Computed values

compound; space group; case; functional; remark; result; measured
CrTa₂O₆; No. 136; -; r²SCAN; -; bulk modulus 226 GPa; -
Sc₃BiO; No. 221; -; r2SCAN+rVV10; the magnetic order is undecided; magnetic moment 0.4 μB per atom; -
Mg₂FeF₆; No. 136; -; r2SCAN+U; -; "shear modulus 46 GPa; Young's modulus 120 GPa"; -
calcite-type ZnCO₃; -; -; HSEsol; -; formation energy -1.6 eV per atom; formation enthalpy = -810.7 kJ/mol (298 K)
τ-MnAl; -; -; r²SCAN; -; "density 4.90 g/cm³; energy above competing phases -66 meV/atom; cohesive energy 3.73 eV/atom; states at Fermi level 0.36 per eV per atom"; MnAl (τ (L1_0), P4/mmm): density = 5.2 g/cm³
Mg₃MnO₄; No. 139; neutral Va_O; r2SCAN+U; -; change of the net moment by a vacancy 0.00 μB; -
InGa7N8; Cm; neutral N vacancy; r²SCAN; unsure; change of the net moment by a vacancy 0.00 μB; -
Ba₂SrSeO₆; No. 225; -; the study of doping limits (r2SCAN, against HSE06's band edges); -; n-type doping limit below the conduction-band bottom 2.00 eV; -
Ti2TaC2; C2/c; -; r²SCAN; -; bulk modulus 202 GPa; -
CdInSbTe; Pmm2; -; r²SCAN; -; volume 35 Å³ per atom; -
ZnSO4; I-4; -; HSE06; -; "calculated least direct gap 7.09 eV; density 2.82 g/cm³; energy above competing phases -66 meV/atom"; ZnSO4 (zinkosite, Pnma): density = 3.883 g/cm³ (298 K)
TmIr; No. 221; (221)-oriented surface; r²SCAN; -; surface energy 1.9 J/m²; -
TaPd₉Sn₂; No. 123; -; r²SCAN; -; bulk modulus 180 GPa; -
CaGdO₂; No. 166; -; r²SCAN; -; bulk modulus 135 GPa; -
KNd(SO4)2; C2/m; -; r²SCAN; -; "density 3.82 g/cm³; energy above competing phases 8 meV/atom"; KNd(SO4)2 (triclinic, P-1): density = 3.78 g/cm³ (X-ray)
InAsTe₃; No. 11; -; r²SCAN; -; "density 6.08 g/cm³; energy above competing phases 39 meV/atom; cohesive energy 2.60 eV/atom"; -
Dy₂Rh₃Si₅; No. 15; (201̄)-oriented surface; r²SCAN; -; surface energy 1.5 J/m²; -
Tb₅Pd₂Sb; No. 140; (001)-oriented surface; RPBE; on the Sb side of (001), with the saddle 0.29 eV below the gas; barrier to splitting gaseous H2S in RPBE 0.00 eV; -
Ti4Ga2AlGe5; I-4m2; -; GGA-PBEsol; -; volume 16 Å³ per atom; -
AgGaTeSe; I212121; -; r²SCAN; -; calculated band gap 0.8 eV; -
LaGaSe2; P21/m; -; r²SCAN; -; magnetic moment 0.0 μB per atom; -
Ga₄GeSb₂S; No. 121; -; r2SCAN+rVV10; -; magnetic moment 0.0 μB per atom; -
BiMoO₄; No. 52; neutral Va_Bi, at the Bi-rich extreme; r²SCAN; -; formation energy 0.2 eV; -
antiperovskite Ca3SnO; Pm-3m; -; HSE06; -; calculated least direct gap 0.35 eV; -
Na3LuF6; R3; -; r²SCAN; -; calculated band gap 6.5 eV; -
Mn₅Ge; No. 65; -; r2SCAN+rVV10; -; "density 7.04 g/cm³; energy above competing phases 19 meV/atom; cohesive energy 3.67 eV/atom; states at Fermi level 0.56 per eV per atom"; -
Y₅Ir₂Au; No. 140; -; r²SCAN; -; "shear modulus 21 GPa; Young's modulus 59 GPa"; -
chalcopyrite LiGaSe₂; -; -; r²SCAN; -; electronic permittivity by r2SCAN 5.35; -
NaPt₂Zn₄; No. 136; (310)-oriented surface; r²SCAN; -; work function 4.0 eV; -
Ho2S3; Pnma; -; HSE06; 4f levels left out; "calculated least direct gap 1.37 eV; calculated band gap with spin-orbit coupling 1.34 eV"; Ho2S3 (monoclinic, P21/m): band gap = 2.58 eV
Ba₃Pt₂O₇; No. 9; -; r2SCAN+rVV10; -; volume 16 Å³ per atom; -
TaZn₃; No. 221; (311)-oriented surface; GGA-PBEsol; -; surface energy 2.3 J/m²; -